Simulation summary

compound, symmetry, case, method, remark, calculated band gap [eV]
(0 0 1)-oriented tetragonal CuAu surface, "I4₁/amd, #141", 12.0 Å thin film, PBEsol, -, 0.00
rhombohedral YCaAsS, "R3m, #160", -, HISS, -, 1.28
orthorhombic In₂AlFe₃Co₆, "Immm, #71", -, PBEsol+DMFT, -, 0.00
(1 1 0)-oriented monoclinic InPdMg₃ surface, "C2/m, #12", 8.3 Å thin film, SCAN+rVV10, -, 0.00
(1 0 0)-oriented tetragonal CuBa₂N₂ surface, "I4/mmm, #139", 4.0 Å thin film, HSE06, -, 0.00
hexagonal SnCuZr, "P6̄m2, #187", -, HSE06, -, 0.00
(0 0 1)-oriented orthorhombic Au₂PdHf surface, "Pmmn, #59", 15.0 Å thin film, HISS, -, 0.00
RhCo4Ga5, P4/mmm, -, HSE06, -, 0.00
triclinic Bi₃Sb₅O₁₄, "P1, #1", -, GAM, -, 1.26
(1 0 0)-oriented monoclinic AlAu₂Ca₂ surface, "C2/c, #15", 4.9 Å thin film, r2SCAN, -, 0.00
(1 0 0)-oriented tetragonal TcKRb₂O₄ surface, "I4̄, #82", 9.5 Å thin film, PBEsol, doubtful: the gap is so narrow that the bands may be crossed or inverted, 0.13
(112̄0)-oriented hexagonal CuNiMo surface, "P6̄m2, #187", 10.2 Å thin film, HISS, -, 0.00
(112̄0)-oriented hexagonal WZnN₂ surface, "P6₃/mmc, #194", 4.3 Å thin film, HSE06, -, 0.65
tetragonal AgCoTi₄, "P4/mmm, #123", -, HSE06, -, 0.00
(0 1 0)-oriented monoclinic AlIn₃N₃P surface, "Cm, #8", 10.7 Å thin film, HSEsol, -, 0.83
(1 0 0)-oriented tetragonal Al₂CuAgSe₄ surface, "I4̄2m, #121", 8.4 Å thin film, HSE06, -, 1.51
(0 1 0)-oriented monoclinic Ga₃NAsSb surface, "Cm, #8", 7.6 Å thin film, PBEsol, -, 1.04
MgCu2SiSe3Te, Cm, "(010) surface, 16.3 Å film", HISS, -, 2.79
(1 0 0)-oriented monoclinic NiMg₄O₅ surface, "C2/m, #12", 8.6 Å thin film, r2SCAN, -, 0.00
(1 0 0)-oriented tetragonal ZnNiYSi₂ surface, "I4̄m2, #119", 7.8 Å thin film, PBEsol, -, 0.00
(0 1 0)-oriented monoclinic In₂CuSe₃Cl surface, "Cm, #8", 6.1 Å thin film, HSE06, -, 1.83
(1 0 0)-oriented orthorhombic SnPb₂S₃ surface, "Imm2, #44", 8.3 Å thin film, r2SCAN, -, 1.33
rhombohedral MgPSe₃, "R3̄, #148", "free-standing 2D crystal, 2-layer stack", HSEsol, -, 3.00
(1 0 0)-oriented tetragonal NiCoFeMn surface, "I4̄m2, #119", 3.5 Å thin film, PBEsol, -, 0.00